Relaxed structures from a DFT study of the reaction OH* + H2O2 → OOH* + H2O (surface group's replacement) on hydroxylated wurtzite ZnO(0001), with 5.6 bridging OH per nm²

They can include metastable forms and reference structures, such as a clean host or a free molecule. Learned potentials proposed many of the starting structures, and made any amorphous part.

A slab (H12O55Zn48), relaxed in r2SCAN+rVV10 with the first 54 atoms held:
115
Lattice="11.174 0 0 -5.587 9.677 0 0 0 27.5" pbc="T T F"
H 0.863 1.576 6
H 6.45 1.576 6
H 0.863 4.802 6
H 6.45 4.801 6
H 0.863 8.027 6
H 6.45 8.027 6
O 0.86 1.577 6.964
O 6.447 1.577 6.964
O 3.672 3.197 6.997
O 9.259 3.197 6.997
O 0.86 4.803 6.964
O 6.447 4.803 6.964
O -1.915 6.423 6.997
O 3.672 6.423 6.997
O 0.86 8.028 6.964
O 6.447 8.029 6.964
O -1.915 9.648 6.997
O 3.672 9.649 6.997
Zn 4.475 1.585 7.592
Zn 10.062 1.585 7.592
Zn 1.898 3.19 7.625
Zn 7.486 3.19 7.625
Zn -1.112 4.81 7.592
Zn 4.475 4.81 7.592
Zn -3.689 6.416 7.625
Zn 1.899 6.416 7.625
Zn -1.112 8.036 7.592
Zn 4.475 8.036 7.592
Zn -3.689 9.642 7.625
Zn 1.898 9.642 7.625
O 4.606 1.587 9.586
O 10.193 1.587 9.586
O 1.751 3.179 9.559
O 7.339 3.179 9.559
O -0.981 4.812 9.586
O 4.606 4.812 9.586
O 1.752 6.405 9.559
O 7.339 6.405 9.559
O -0.981 8.038 9.586
O 4.606 8.038 9.586
O -3.836 9.63 9.559
O 1.751 9.63 9.559
Zn 3.638 3.2 10.166
Zn 9.225 3.2 10.166
Zn -1.949 6.425 10.166
Zn 3.638 6.425 10.166
Zn -1.949 9.651 10.166
Zn 3.638 9.651 10.166
Zn 0.864 1.565 10.272
Zn 6.451 1.565 10.272
Zn 0.864 4.791 10.272
Zn 6.451 4.79 10.272
Zn 0.864 8.016 10.272
Zn 6.451 8.016 10.272
O 3.578 3.193 12.135
O 9.166 3.211 12.124
O -1.991 6.401 12.125
O 3.597 6.438 12.127
O -1.988 9.638 12.117
O 3.593 9.672 12.139
O 0.872 1.558 12.248
O 6.466 1.562 12.22
O 0.899 4.798 12.248
O 6.452 4.803 12.221
O 0.891 8.046 12.221
O 6.472 7.996 12.222
Zn 4.56 1.578 12.684
Zn 10.122 1.615 12.728
Zn -1.028 4.8 12.728
Zn 4.547 4.813 12.695
Zn -1.024 8.017 12.679
Zn 4.561 8.055 12.689
Zn 1.781 3.167 12.941
Zn 7.351 3.186 12.926
Zn 1.792 6.445 12.923
Zn -3.789 9.599 12.899
Zn 7.385 6.389 12.956
Zn 1.787 9.647 12.976
O 4.498 1.577 14.607
O 4.47 4.828 14.624
O -1.054 8.004 14.592
O 4.553 8.106 14.619
O 10.11 1.707 14.669
O -0.98 4.777 14.656
O 7.288 3.186 14.891
O 7.413 6.36 14.946
O 1.821 6.489 14.93
O -3.762 9.545 14.9
O 1.763 3.114 15.02
O 1.815 9.662 14.976
Zn 9.314 0.043 15.343
Zn 3.716 3.188 15.341
Zn 3.73 6.486 15.318
Zn -1.857 9.612 15.304
Zn 0.728 1.436 15.401
Zn 9.169 3.265 15.422
Zn 0.839 4.834 15.375
Zn -1.847 6.385 15.374
Zn 6.301 7.972 15.544
Zn 6.245 1.581 15.568
Zn 6.241 4.794 15.56
Zn 0.659 8.049 15.6
O 10.926 0.095 16.68
O 5.269 3.21 16.704
O 5.31 6.469 16.674
O -0.318 9.656 16.678
O -0.474 6.685 16.862
O 0.201 5.414 17.226
O -1.594 3.667 17.268
H -0.597 4.765 17.383
H 10.808 0.304 17.612
H 5.218 6.526 17.628
H -0.436 9.508 17.62
H 5.129 3.207 17.655
H 8.904 3.561 17.938

A slab (H14O56Zn48), relaxed in r2SCAN+rVV10 with the first 54 atoms held:
118
Lattice="11.174 0 0 -5.587 9.677 0 0 0 25" pbc="T T F"
H 0.863 1.576 6
H 6.45 1.576 6
H 0.863 4.802 6
H 6.45 4.801 6
H 0.863 8.027 6
H 6.45 8.027 6
O 0.86 1.577 6.964
O 6.447 1.577 6.964
O 3.672 3.197 6.997
O 9.259 3.197 6.997
O 0.86 4.803 6.964
O 6.447 4.803 6.964
O -1.915 6.423 6.997
O 3.672 6.423 6.997
O 0.86 8.028 6.964
O 6.447 8.029 6.964
O -1.915 9.648 6.997
O 3.672 9.649 6.997
Zn 4.475 1.585 7.592
Zn 10.062 1.585 7.592
Zn 1.898 3.19 7.626
Zn 7.486 3.19 7.626
Zn -1.112 4.81 7.592
Zn 4.475 4.81 7.592
Zn -3.689 6.416 7.626
Zn 1.899 6.416 7.626
Zn -1.112 8.036 7.592
Zn 4.475 8.036 7.592
Zn -3.689 9.642 7.626
Zn 1.898 9.642 7.626
O 4.606 1.587 9.586
O 10.193 1.587 9.586
O 1.751 3.179 9.559
O 7.339 3.179 9.559
O -0.981 4.812 9.586
O 4.606 4.812 9.586
O 1.752 6.405 9.559
O 7.339 6.405 9.559
O -0.981 8.038 9.586
O 4.606 8.038 9.586
O -3.836 9.63 9.559
O 1.751 9.63 9.559
Zn 3.638 3.2 10.166
Zn 9.225 3.2 10.166
Zn -1.949 6.425 10.166
Zn 3.638 6.425 10.166
Zn -1.949 9.651 10.166
Zn 3.638 9.651 10.166
Zn 0.864 1.565 10.272
Zn 6.451 1.565 10.272
Zn 0.864 4.791 10.272
Zn 6.451 4.79 10.272
Zn 0.864 8.016 10.272
Zn 6.451 8.016 10.272
O 3.59 3.184 12.14
O 9.175 3.201 12.137
O -1.981 6.417 12.128
O -1.995 9.63 12.139
O 3.583 9.651 12.138
O 0.894 1.574 12.234
O 6.481 1.581 12.236
O 0.875 4.763 12.212
O 6.461 4.76 12.209
O 3.612 6.417 12.157
O 0.865 8.067 12.216
O 6.46 8.072 12.209
Zn 4.566 1.565 12.7
Zn 10.152 1.59 12.692
Zn -1.026 4.799 12.721
Zn 4.575 4.77 12.709
Zn -1.033 8.031 12.746
Zn 4.572 8.067 12.701
Zn 1.722 6.417 12.822
Zn 7.333 6.416 12.821
Zn 1.789 3.177 12.978
Zn 7.381 3.184 12.989
Zn -3.789 9.651 12.984
Zn 1.783 9.653 12.981
O 4.55 1.543 14.625
O 10.14 1.595 14.617
O -1.003 4.841 14.66
O 4.561 4.806 14.677
O 7.269 6.424 14.75
O -1.035 7.957 14.69
O 4.552 8.029 14.666
O 1.74 6.422 14.788
Zn 3.618 6.416 14.929
O 1.83 3.195 14.982
O 7.416 3.209 14.993
O -3.763 9.642 14.984
O 1.818 9.643 14.986
Zn -2.046 6.386 15.16
Zn -1.839 3.215 15.36
Zn 3.74 3.157 15.354
Zn -1.849 9.6 15.387
Zn 3.729 9.671 15.356
Zn 0.696 1.579 15.594
Zn 6.28 1.584 15.599
Zn 0.741 4.826 15.6
Zn 6.321 4.838 15.634
Zn 0.72 8.012 15.62
Zn 6.315 8.019 15.6
O -0.276 3.207 16.714
O 5.287 3.169 16.717
O -0.283 9.623 16.724
O 5.278 9.662 16.714
O 0.403 6.429 17.042
O 6.049 6.427 16.983
O -2.046 6.081 17.219
H -1.038 6.309 17.35
H -3.69 6.906 17.615
H 10.765 0.018 17.669
H 5.181 3.103 17.669
H -0.433 3.259 17.66
H 5.369 6.405 17.662
H -0.463 9.511 17.661
H 0.943 6.426 17.837
O -2.753 7.244 17.759

A slab (H14O56Zn48), relaxed in r2SCAN+rVV10 with the first 54 atoms held:
118
Lattice="11.174 0 0 -5.587 9.677 0 0 0 25" pbc="T T F"
H 0.863 1.576 6
H 6.45 1.576 6
H 0.863 4.802 6
H 6.45 4.801 6
H 0.863 8.027 6
H 6.45 8.027 6
O 0.86 1.577 6.964
O 6.447 1.577 6.964
O 3.672 3.197 6.997
O 9.259 3.197 6.997
O 0.86 4.803 6.964
O 6.447 4.803 6.964
O -1.915 6.423 6.997
O 3.672 6.423 6.997
O 0.86 8.028 6.964
O 6.447 8.029 6.964
O -1.915 9.648 6.997
O 3.672 9.649 6.997
Zn 4.475 1.585 7.592
Zn 10.062 1.585 7.592
Zn 1.898 3.19 7.626
Zn 7.486 3.19 7.626
Zn -1.112 4.81 7.592
Zn 4.475 4.81 7.592
Zn -3.689 6.416 7.626
Zn 1.899 6.416 7.626
Zn -1.112 8.036 7.592
Zn 4.475 8.036 7.592
Zn -3.689 9.642 7.626
Zn 1.898 9.642 7.626
O 4.606 1.587 9.586
O 10.193 1.587 9.586
O 1.751 3.179 9.559
O 7.339 3.179 9.559
O -0.981 4.812 9.586
O 4.606 4.812 9.586
O 1.752 6.405 9.559
O 7.339 6.405 9.559
O -0.981 8.038 9.586
O 4.606 8.038 9.586
O -3.836 9.63 9.559
O 1.751 9.63 9.559
Zn 3.638 3.2 10.166
Zn 9.225 3.2 10.166
Zn -1.949 6.425 10.166
Zn 3.638 6.425 10.166
Zn -1.949 9.651 10.166
Zn 3.638 9.651 10.166
Zn 0.864 1.565 10.272
Zn 6.451 1.565 10.272
Zn 0.864 4.791 10.272
Zn 6.451 4.79 10.272
Zn 0.864 8.016 10.272
Zn 6.451 8.016 10.272
O 3.595 3.197 12.11
O 9.175 3.221 12.143
O 3.585 6.433 12.117
O -1.999 6.455 12.14
O -1.983 9.625 12.139
O 3.589 9.665 12.126
O 0.882 1.536 12.224
O 6.486 1.581 12.227
O 0.863 4.768 12.235
O 6.477 4.786 12.219
O 6.461 8.033 12.222
O 0.88 8.016 12.25
Zn 4.562 1.578 12.663
Zn 10.144 1.601 12.691
Zn -1.054 4.843 12.723
Zn 4.562 4.816 12.659
Zn 4.554 8.047 12.688
Zn -1.028 8.035 12.793
Zn 1.796 3.142 12.895
Zn 1.786 6.379 12.906
Zn 7.352 6.413 12.93
Zn 1.789 9.644 12.927
Zn 7.37 3.191 12.974
Zn -3.784 9.616 12.972
O 4.551 1.628 14.574
O 10.118 1.653 14.622
O 4.505 4.852 14.569
O 4.481 8.076 14.609
O -1.07 4.93 14.667
O -0.978 8.052 14.752
O 1.826 3.086 14.89
O 1.783 6.291 14.922
O 7.286 6.409 14.899
O 7.379 3.191 14.997
O -3.747 9.601 14.968
O 1.803 9.654 14.95
Zn 9.308 0.029 15.333
Zn 3.727 3.229 15.296
Zn -1.867 3.271 15.339
Zn 3.705 6.444 15.33
Zn 3.759 0.022 15.401
Zn 0.737 4.661 15.386
Zn -2.009 6.494 15.424
Zn 0.864 7.992 15.429
Zn 6.279 1.585 15.526
Zn 0.7 1.53 15.551
Zn 6.22 4.823 15.566
Zn 6.239 8.029 15.573
O 10.88 0.032 16.681
O -0.24 3.318 16.671
O 5.164 3.384 16.749
O 5.233 6.496 16.705
O 5.12 0.465 16.89
O -1.646 6.736 17.317
H 4.802 1.207 17.419
O 0.704 7.395 17.351
H -0.339 7.098 17.468
H 10.758 0.065 17.633
H -0.303 3.455 17.62
H 4.962 3.72 17.627
H 5.077 6.595 17.648
H -1.936 6.058 17.93
H 0.371 9.172 17.909
O 0.919 8.449 18.331

A slab (H14O56Zn48), relaxed in r2SCAN+rVV10 with the first 54 atoms held:
118
Lattice="11.174 0 0 -5.587 9.677 0 0 0 25" pbc="T T F"
H 0.863 1.576 6
H 6.45 1.576 6
H 0.863 4.802 6
H 6.45 4.801 6
H 0.863 8.027 6
H 6.45 8.027 6
O 0.86 1.577 6.964
O 6.447 1.577 6.964
O 3.672 3.197 6.997
O 9.259 3.197 6.997
O 0.86 4.803 6.964
O 6.447 4.803 6.964
O -1.915 6.423 6.997
O 3.672 6.423 6.997
O 0.86 8.028 6.964
O 6.447 8.029 6.964
O -1.915 9.648 6.997
O 3.672 9.649 6.997
Zn 4.475 1.585 7.592
Zn 10.062 1.585 7.592
Zn 1.898 3.19 7.626
Zn 7.486 3.19 7.626
Zn -1.112 4.81 7.592
Zn 4.475 4.81 7.592
Zn -3.689 6.416 7.626
Zn 1.899 6.416 7.626
Zn -1.112 8.036 7.592
Zn 4.475 8.036 7.592
Zn -3.689 9.642 7.626
Zn 1.898 9.642 7.626
O 4.606 1.587 9.586
O 10.193 1.587 9.586
O 1.751 3.179 9.559
O 7.339 3.179 9.559
O -0.981 4.812 9.586
O 4.606 4.812 9.586
O 1.752 6.405 9.559
O 7.339 6.405 9.559
O -0.981 8.038 9.586
O 4.606 8.038 9.586
O -3.836 9.63 9.559
O 1.751 9.63 9.559
Zn 3.638 3.2 10.166
Zn 9.225 3.2 10.166
Zn -1.949 6.425 10.166
Zn 3.638 6.425 10.166
Zn -1.949 9.651 10.166
Zn 3.638 9.651 10.166
Zn 0.864 1.565 10.272
Zn 6.451 1.565 10.272
Zn 0.864 4.791 10.272
Zn 6.451 4.79 10.272
Zn 0.864 8.016 10.272
Zn 6.451 8.016 10.272
O 9.199 3.197 12.126
O -1.99 6.402 12.144
O 3.587 6.426 12.14
O -2.003 9.639 12.138
O 3.592 9.656 12.139
O 0.864 1.531 12.211
O 6.462 1.529 12.208
O 3.613 3.198 12.155
O 0.857 4.841 12.217
O 6.464 4.846 12.209
O 0.895 8.028 12.235
O 6.484 8.023 12.236
Zn 4.573 1.547 12.697
Zn 10.141 1.581 12.738
Zn 4.579 4.844 12.705
Zn -1.021 8.021 12.693
Zn 4.568 8.044 12.694
Zn 1.717 3.186 12.805
Zn 7.342 3.187 12.811
Zn -1.036 4.803 12.769
Zn 1.785 6.422 12.978
Zn 7.388 6.424 12.986
Zn -3.803 9.63 12.984
Zn 1.798 9.629 12.984
O -1.034 8.022 14.618
O 4.556 8.055 14.62
O 4.553 1.595 14.663
O 10.144 1.639 14.678
O 7.269 3.183 14.731
O -1.041 4.736 14.721
O 4.564 4.804 14.675
O 1.734 3.182 14.763
Zn 3.604 3.202 14.908
O 1.825 6.405 14.981
O 7.421 6.412 14.991
O 1.829 9.645 14.989
O -3.767 9.651 14.986
Zn 9.128 3.177 15.233
Zn -1.835 6.404 15.381
Zn 3.735 6.45 15.357
Zn -1.858 9.627 15.353
Zn 3.749 9.673 15.367
Zn 0.714 1.621 15.623
Zn 6.31 1.599 15.589
Zn 0.737 4.784 15.618
Zn 6.329 4.793 15.601
Zn 0.695 8.037 15.601
Zn 6.285 8.037 15.6
O 10.898 0 16.718
O -0.27 6.462 16.719
O 5.283 6.451 16.713
O -0.306 9.67 16.708
O 6.181 3.23 16.997
O 0.453 3.257 17.034
O 8.68 2.85 17.246
H 7.686 3.089 17.323
H 10.731 0.101 17.659
H 1.125 3.229 17.721
H -0.447 6.4 17.661
H 5.184 6.501 17.667
H -0.406 9.642 17.663
H 5.619 3.254 17.777
H -0.9 3.661 17.79
O -1.844 3.85 18.094

A slab (H14O56Zn48), relaxed in r2SCAN+rVV10 with the first 54 atoms held:
118
Lattice="11.174 0 0 -5.587 9.677 0 0 0 25" pbc="T T F"
H 0.863 1.576 6
H 6.45 1.576 6
H 0.863 4.802 6
H 6.45 4.802 6
H 0.863 8.027 6
H 6.45 8.027 6
O 0.86 1.577 6.964
O 6.447 1.577 6.964
O 3.672 3.197 6.997
O 9.259 3.197 6.997
O 0.86 4.803 6.964
O 6.447 4.803 6.964
O -1.915 6.423 6.997
O 3.672 6.423 6.997
O 0.86 8.028 6.964
O 6.447 8.029 6.964
O -1.915 9.648 6.997
O 3.672 9.648 6.997
Zn 4.475 1.585 7.592
Zn 10.062 1.585 7.592
Zn 1.898 3.19 7.626
Zn 7.486 3.19 7.626
Zn -1.112 4.81 7.592
Zn 4.475 4.81 7.592
Zn -3.688 6.416 7.626
Zn 1.898 6.416 7.626
Zn -1.112 8.036 7.592
Zn 4.475 8.036 7.592
Zn -3.688 9.642 7.626
Zn 1.898 9.642 7.626
O 4.606 1.587 9.586
O 10.193 1.587 9.586
O 1.752 3.179 9.559
O 7.339 3.179 9.559
O -0.981 4.812 9.586
O 4.606 4.812 9.586
O 1.752 6.405 9.559
O 7.339 6.405 9.559
O -0.981 8.038 9.586
O 4.606 8.038 9.586
O -3.836 9.63 9.559
O 1.752 9.63 9.559
Zn 3.638 3.2 10.166
Zn 9.225 3.2 10.166
Zn -1.949 6.425 10.166
Zn 3.638 6.425 10.166
Zn -1.949 9.651 10.166
Zn 3.638 9.651 10.166
Zn 0.864 1.565 10.272
Zn 6.451 1.565 10.272
Zn 0.864 4.791 10.272
Zn 6.451 4.79 10.272
Zn 0.864 8.016 10.272
Zn 6.451 8.016 10.272
O 3.623 3.203 12.132
O 9.19 3.202 12.134
O -2.005 6.412 12.11
O -1.991 9.641 12.126
O 3.626 9.625 12.14
O 0.898 1.566 12.219
O 6.485 1.586 12.218
O 0.877 4.785 12.243
O 6.444 4.774 12.216
O 3.571 6.42 12.154
O 0.883 8.047 12.237
O 6.438 8.053 12.221
Zn 4.572 1.575 12.691
Zn 10.16 1.583 12.683
Zn -1.043 4.823 12.719
Zn -1.045 8.018 12.685
Zn 4.554 4.823 12.765
Zn 4.554 8.005 12.787
Zn 1.818 3.161 12.906
Zn 7.381 3.194 12.945
Zn 1.755 6.417 12.932
Zn 7.338 6.414 12.866
Zn -3.792 9.633 12.949
Zn 1.816 9.67 12.909
O 4.576 1.537 14.613
O 10.164 1.61 14.609
O -1.066 7.953 14.61
O -1.056 4.879 14.664
O 4.524 4.851 14.704
O 4.514 7.959 14.744
O 7.269 6.419 14.794
O 7.45 0.036 14.911
O 1.872 3.129 14.906
O 7.434 3.19 14.942
O -3.744 9.645 14.946
O 1.62 6.426 14.973
Zn -1.836 3.215 15.325
Zn -1.833 9.601 15.327
Zn 3.767 9.667 15.347
Zn 3.778 3.166 15.357
Zn 0.754 4.684 15.389
Zn -2.026 6.423 15.357
Zn 3.557 6.394 15.426
Zn 0.718 8.156 15.374
Zn 6.348 4.782 15.526
Zn 0.726 1.57 15.572
Zn 6.305 1.593 15.587
Zn 6.335 8.063 15.557
O 10.883 0.096 16.694
O 5.312 3.064 16.692
O -0.218 3.316 16.667
O -0.224 9.495 16.659
O 3.739 6.06 17.344
O -2.14 6.75 17.282
O 6.144 5.738 17.371
H -3.478 6.948 17.448
O 6.616 7.13 17.42
H 5.042 5.898 17.457
H 5.226 3.14 17.646
H -0.259 3.323 17.627
H -0.418 9.251 17.568
H 5.285 9.603 17.64
H -1.857 6.027 17.846
H 3.436 6.747 17.942

A slab (H12O54Zn48), relaxed in r2SCAN+rVV10 with the first 54 atoms held:
114
Lattice="11.174 0 0 -5.587 9.677 0 0 0 25" pbc="T T F"
H 0.863 1.576 6
H 6.45 1.576 6
H 0.863 4.802 6
H 6.45 4.802 6
H 0.863 8.027 6
H 6.45 8.027 6
O 0.86 1.577 6.964
O 6.447 1.577 6.964
O 3.672 3.197 6.997
O 9.259 3.197 6.997
O 0.86 4.803 6.964
O 6.447 4.803 6.964
O -1.915 6.423 6.997
O 3.672 6.423 6.997
O 0.86 8.028 6.964
O 6.447 8.029 6.964
O -1.915 9.648 6.997
O 3.672 9.648 6.997
Zn 4.475 1.585 7.592
Zn 10.062 1.585 7.592
Zn 1.898 3.19 7.626
Zn 7.486 3.19 7.626
Zn -1.112 4.81 7.592
Zn 4.475 4.81 7.592
Zn -3.688 6.416 7.626
Zn 1.898 6.416 7.626
Zn -1.112 8.036 7.592
Zn 4.475 8.036 7.592
Zn -3.688 9.642 7.626
Zn 1.898 9.642 7.626
O 4.606 1.587 9.586
O 10.193 1.587 9.586
O 1.752 3.179 9.559
O 7.339 3.179 9.559
O -0.981 4.812 9.586
O 4.606 4.812 9.586
O 1.752 6.405 9.559
O 7.339 6.405 9.559
O -0.981 8.038 9.586
O 4.606 8.038 9.586
O -3.836 9.63 9.559
O 1.752 9.63 9.559
Zn 3.638 3.2 10.166
Zn 9.225 3.2 10.166
Zn -1.949 6.425 10.166
Zn 3.638 6.425 10.166
Zn -1.949 9.651 10.166
Zn 3.638 9.651 10.166
Zn 0.864 1.565 10.272
Zn 6.451 1.565 10.272
Zn 0.864 4.791 10.272
Zn 6.451 4.79 10.272
Zn 0.864 8.016 10.272
Zn 6.451 8.016 10.272
O 3.581 3.193 12.126
O 9.168 3.193 12.127
O -2.005 6.419 12.127
O 3.582 6.419 12.126
O -2.006 9.644 12.127
O 3.581 9.644 12.127
O 0.887 1.575 12.23
O 6.474 1.574 12.23
O 0.887 4.8 12.23
O 6.475 4.8 12.23
O 0.887 8.026 12.23
O 6.474 8.026 12.23
Zn 4.557 1.581 12.674
Zn 10.143 1.58 12.675
Zn -1.031 4.806 12.676
Zn 4.557 4.806 12.675
Zn -1.031 8.032 12.676
Zn 4.557 8.032 12.675
Zn 1.78 3.188 12.957
Zn 7.367 3.187 12.959
Zn 1.781 6.413 12.956
Zn 7.367 6.413 12.957
Zn -3.808 9.639 12.958
Zn 1.78 9.638 12.958
O 4.532 1.581 14.6
O 10.119 1.579 14.601
O -1.054 4.806 14.603
O 4.534 4.805 14.601
O -1.054 8.033 14.602
O 4.533 8.031 14.601
O 1.796 3.19 14.965
O 7.383 3.188 14.967
O 1.798 6.413 14.964
O 7.384 6.415 14.965
O -3.792 9.641 14.967
O 1.796 9.638 14.967
Zn 3.713 3.193 15.306
Zn 9.3 3.192 15.307
Zn -1.873 6.419 15.305
Zn 3.715 6.418 15.306
Zn -1.875 9.646 15.306
Zn 3.713 9.643 15.307
Zn 0.673 1.578 15.567
Zn 6.259 1.575 15.568
Zn 0.676 4.803 15.565
Zn 6.262 4.803 15.566
Zn 0.675 8.026 15.566
Zn 6.261 8.028 15.566
O -0.31 3.191 16.697
O 5.273 3.193 16.697
O -0.307 6.422 16.697
O 5.277 6.42 16.697
O 5.274 9.644 16.698
O -0.313 9.651 16.697
H -0.441 3.191 17.648
H 5.141 3.196 17.649
H -0.437 6.429 17.649
H 5.145 6.424 17.648
H 5.141 9.647 17.649
H -0.446 9.661 17.648

A slab (H12O55Zn48), relaxed in r2SCAN+rVV10 with the first 54 atoms held:
115
Lattice="11.174 0 0 -5.587 9.677 0 0 0 25" pbc="T T F"
H 0.863 1.576 6
H 6.45 1.576 6
H 0.863 4.802 6
H 6.45 4.801 6
H 0.863 8.027 6
H 6.45 8.027 6
O 0.86 1.577 6.964
O 6.447 1.577 6.964
O 3.672 3.197 6.997
O 9.259 3.197 6.997
O 0.86 4.803 6.964
O 6.447 4.803 6.964
O -1.915 6.423 6.997
O 3.672 6.423 6.997
O 0.86 8.028 6.964
O 6.447 8.029 6.964
O -1.915 9.648 6.997
O 3.672 9.649 6.997
Zn 4.475 1.585 7.592
Zn 10.062 1.585 7.592
Zn 1.898 3.19 7.626
Zn 7.486 3.19 7.626
Zn -1.112 4.81 7.592
Zn 4.475 4.81 7.592
Zn -3.689 6.416 7.626
Zn 1.899 6.416 7.626
Zn -1.112 8.036 7.592
Zn 4.475 8.036 7.592
Zn -3.689 9.642 7.626
Zn 1.898 9.642 7.626
O 4.606 1.587 9.586
O 10.193 1.587 9.586
O 1.751 3.179 9.559
O 7.339 3.179 9.559
O -0.981 4.812 9.586
O 4.606 4.812 9.586
O 1.752 6.405 9.559
O 7.339 6.405 9.559
O -0.981 8.038 9.586
O 4.606 8.038 9.586
O -3.836 9.63 9.559
O 1.751 9.63 9.559
Zn 3.638 3.2 10.166
Zn 9.225 3.2 10.166
Zn -1.949 6.425 10.166
Zn 3.638 6.425 10.166
Zn -1.949 9.651 10.166
Zn 3.638 9.651 10.166
Zn 0.864 1.565 10.272
Zn 6.451 1.565 10.272
Zn 0.864 4.791 10.272
Zn 6.451 4.79 10.272
Zn 0.864 8.016 10.272
Zn 6.451 8.016 10.272
O 3.578 3.193 12.135
O 9.166 3.211 12.124
O -1.99 6.401 12.126
O 3.598 6.438 12.128
O -1.988 9.639 12.117
O 3.593 9.672 12.139
O 0.872 1.558 12.248
O 6.466 1.562 12.221
O 0.9 4.798 12.248
O 6.452 4.803 12.221
O 0.892 8.046 12.221
O 6.472 7.996 12.222
Zn 4.56 1.579 12.684
Zn 10.122 1.615 12.727
Zn -1.028 4.799 12.727
Zn 4.547 4.814 12.695
Zn -1.024 8.018 12.679
Zn 4.561 8.055 12.69
Zn 1.781 3.167 12.941
Zn 7.352 3.186 12.927
Zn 1.793 6.446 12.923
Zn -3.789 9.599 12.9
Zn 7.385 6.389 12.954
Zn 1.788 9.647 12.977
O 4.499 1.578 14.607
O 4.47 4.829 14.624
O -1.054 8.006 14.592
O 4.553 8.107 14.62
O 10.11 1.707 14.667
O -0.981 4.777 14.655
O 7.289 3.186 14.891
O 7.412 6.361 14.945
O 1.822 6.49 14.93
O -3.762 9.546 14.901
O 1.763 3.114 15.019
O 1.815 9.662 14.977
Zn 9.314 0.044 15.344
Zn 3.716 3.189 15.34
Zn 3.731 6.487 15.319
Zn -1.857 9.614 15.304
Zn 0.727 1.437 15.402
Zn 9.17 3.264 15.423
Zn 0.839 4.834 15.373
Zn -1.846 6.387 15.369
Zn 6.302 7.973 15.542
Zn 6.245 1.581 15.569
Zn 6.241 4.794 15.558
Zn 0.659 8.048 15.601
O 10.924 0.1 16.682
O 5.27 3.21 16.704
O 5.31 6.47 16.674
O -0.319 9.657 16.678
O -0.476 6.684 16.861
O 0.198 5.412 17.223
O -1.582 3.651 17.27
H -0.598 4.76 17.38
H 10.803 0.317 17.611
H 5.215 6.527 17.628
H -0.438 9.51 17.621
H 5.129 3.209 17.655
H 8.905 3.569 17.934

A slab (H12O55Zn48), relaxed in r2SCAN+rVV10 with the first 54 atoms held:
115
Lattice="11.174 0 0 -5.587 9.677 0 0 0 25" pbc="T T F"
H 0.863 1.576 6
H 6.45 1.576 6
H 0.863 4.802 6
H 6.45 4.801 6
H 0.863 8.027 6
H 6.45 8.027 6
O 0.86 1.577 6.964
O 6.447 1.577 6.964
O 3.672 3.197 6.997
O 9.259 3.197 6.997
O 0.86 4.803 6.964
O 6.447 4.803 6.964
O -1.915 6.423 6.997
O 3.672 6.423 6.997
O 0.86 8.028 6.964
O 6.447 8.029 6.964
O -1.915 9.648 6.997
O 3.672 9.649 6.997
Zn 4.475 1.585 7.592
Zn 10.062 1.585 7.592
Zn 1.898 3.19 7.626
Zn 7.486 3.19 7.626
Zn -1.112 4.81 7.592
Zn 4.475 4.81 7.592
Zn -3.689 6.416 7.626
Zn 1.899 6.416 7.626
Zn -1.112 8.036 7.592
Zn 4.475 8.036 7.592
Zn -3.689 9.642 7.626
Zn 1.898 9.642 7.626
O 4.606 1.587 9.586
O 10.193 1.587 9.586
O 1.751 3.179 9.559
O 7.339 3.179 9.559
O -0.981 4.812 9.586
O 4.606 4.812 9.586
O 1.752 6.405 9.559
O 7.339 6.405 9.559
O -0.981 8.038 9.586
O 4.606 8.038 9.586
O -3.836 9.63 9.559
O 1.751 9.63 9.559
Zn 3.638 3.2 10.166
Zn 9.225 3.2 10.166
Zn -1.949 6.425 10.166
Zn 3.638 6.425 10.166
Zn -1.949 9.651 10.166
Zn 3.638 9.651 10.166
Zn 0.864 1.565 10.272
Zn 6.451 1.565 10.272
Zn 0.864 4.791 10.272
Zn 6.451 4.79 10.272
Zn 0.864 8.016 10.272
Zn 6.451 8.016 10.272
O 3.597 3.217 12.133
O 9.18 3.175 12.146
O 3.577 6.445 12.136
O -1.943 9.624 12.132
O 3.614 9.665 12.132
O 0.882 1.542 12.229
O 6.465 1.633 12.201
O 0.891 4.765 12.23
O 6.429 4.779 12.229
O -1.994 6.438 12.167
O 0.903 8 12.217
O 6.439 8.04 12.208
Zn 4.564 1.601 12.683
Zn -1.019 4.786 12.655
Zn -0.971 8.044 12.747
Zn 10.16 1.58 12.763
Zn 4.522 4.844 12.767
Zn 4.541 8.038 12.761
Zn 1.764 9.67 12.825
Zn 1.799 3.14 12.924
Zn 7.293 6.413 12.86
Zn -3.765 9.61 12.911
Zn 7.376 3.205 12.988
Zn 1.786 6.385 12.98
O 4.54 1.613 14.602
O -1.05 4.832 14.608
O 10.185 1.594 14.729
O 4.427 4.928 14.698
O -0.885 7.963 14.733
O 4.551 8.12 14.69
O 7.307 0.112 14.76
O 1.812 3.038 14.933
Zn -1.984 6.444 14.919
O 7.313 6.421 14.852
O -3.638 9.542 14.864
O 7.416 3.263 14.988
O 1.682 6.291 14.953
Zn 9.173 0.035 15.232
Zn 3.723 3.226 15.311
Zn -1.755 9.629 15.329
Zn -1.851 3.225 15.407
Zn 0.748 4.646 15.414
Zn 0.804 1.411 15.557
Zn 6.276 1.649 15.558
Zn 6.21 4.855 15.6
Zn 3.632 6.572 15.554
Zn 0.947 8.147 15.608
Zn 6.318 8.052 15.606
O 5.372 0.005 16.692
O 5.281 3.218 16.694
O -0.306 3.458 16.737
O 5.439 6.454 16.759
O 2.538 7.8 16.904
O -5.315 9.653 16.938
O 3.194 9.1 17.193
H 4.126 8.877 17.405
H 5.167 3.219 17.648
H 5.314 0.018 17.651
H -0.409 3.608 17.68
H 5.354 6.446 17.716
H 0.785 0.019 17.75
